Calculated properties

| crystal | space group | functional | result |
|---|---|---|---|
| Mg16Ge10Si6AsN31 | P1 | DFT (r2SCAN) | energy of formation -0.9 eV/atom |
| K3Mg2Cl7 | I4/mmm | r²SCAN+rVV10 | calculated band gap 5.6 eV |